trigonal CoBi₂O₆ (P3̄1m) by PBEsol+SOC -> density of states within about 0.2 eV of the Fermi level 0.373 states/eV per atom, largest spin moment on one atom 2.610 μB, largest orbital moment on one atom, in size 0.160 μB